r²SCAN+rVV10 predicts that an unsupported 4-cation-layer slab model of the rutile (P42/mnm) GeO₂ (110) surface (2×1 cell, with 2 HCl taken up on each face per 36 Å² cell) (remark: not checked against measurements) has a mean cation Bader charge in cation layer 1 (counted from the surface, mean of both faces) of 2.53 e and a mean cation Bader charge in cation layer 2 (counted from the surface, mean of both faces) of 2.59 e.

r²SCAN on HSE06 geometries gives a F atom occupying an O lattice site neighboring an Y atom occupying a Hf lattice site in ferroelectric orthorhombic hafnia (charge -1, spin 1/2, on the O site with 3 Hf at a mean 2.10 Å, about C1 symmetry, nucleus: F with 2 Hf at 2.16 to 2.20 Å and 1 Y at 2.36 Å, part of the defect, 2.16 Å from the atom with the most spin) (remark: this charge is never the stable one; the electron may be partly the host's own; in a test radical the isotropic part was over 25% off the all-electron value) an isotropic ¹⁹F hyperfine coupling a of 0.94 MHz and an axial ¹⁹F hyperfine coupling b (A∥ = a + 2b) of 3.42 MHz.

HISS gives a N substitutional neighboring a Sn substitutional in c-silicon (net spin 1 μB at charge 0 and 0 μB at charge -1) a mass-weighted displacement ΔQ between the charge states (0/-1) of 2.61 amu^½ Å and a largest displacement of an atom between the charge states (0/-1) of 0.26 Å.

LAK on r²SCAN geometries gives an O atom (bonded to 3 Ga; 3.60 Å from the defect) at interstitial H (charge -1; as a hydroxyl; nearest metals Ga at 2.5 Å, In at 2.7 Å, Ga at 2.7 Å, Ga at 2.9 Å and Ga at 2.9 Å) in amorphous indium-gallium oxide (1:5 In:Ga) (remark: such values missed their lab check; a learned potential made the glass; metals trap two of the electrons, and in HSE06 such forms are almost never as stable as charge +1) a quadrupole coupling C_Q of ¹⁷O of 5.69 MHz.

rev-vdW-DF2 gives the band of the O-H stretch of weakly hydrogen-bonded OH bonded to Si (one mode per cell) at the reacting site before the step Ge-O-H* + Hf(NMe2)4 → Ge-O-Hf(NMe2)3* + HNMe2 (earlier: GeCl4 binds at O-H and loses Cl as HCl, then H2O replaces the grafted group's Cl with OH, releasing HCl (three times)) on α-cristobalite SiO₂(101) surface with 4.9 single silanol groups per nm² (1.6 nm² cell) a mean length of the stretching bonds of 0.976 Å.

r2SCAN predicts that an O atom (bonded to 3 Ga; 3.05 Å from the defect) at an O vacancy with one H 2.2 Å away (charge -1; as H on metal; the missing O was bonded to 3 Ga; the metals nearest to the vacant site are Ga at 1.6 Å, Ga at 1.6 Å, Ga at 2.5 Å, Ga at 3.2 Å and Ga at 3.3 Å) in amorphous multicomponent oxide with In, Ga and Zn cations in a mole ratio of 1:3:2 (remark: such values missed their lab check; a learned potential made the glass; metals trap two of the electrons, and in HSE06 such forms are almost never as stable as charge +1) has a quadrupole coupling C_Q of ¹⁷O of 5.53 MHz and a field-gradient asymmetry η of 0.35.

PBE0-D3(BJ)/SMD//B3LYP-D4 gives the oxidation of the Si-Si bond in the SiGe cluster model Si(OH)₃-Si(SiH₃)₂GeH₃ by aqueous H₂O₂ (3 further explicit waters, etchant at 1 mol/L, an alternative to the lowest path found, multistep oxidation) (remark: this method missed its lab check) a Gibbs energy barrier at 25 °C (largest rise from the reactants or any minimum reached first) of 89.6 kJ/mol.

ωB97M-V//ωB97X-D3(BJ) predicts that the reactant-side complex (gas-phase protolysis, Ru(OH)Cl(CO)₃ + H₂O → Ru(OH)₂(CO)₃ + HCl) (singlet) (remark: not checked against measurements) has an enthalpy at 298 K relative to the separated reactants of -104.2 kJ/mol.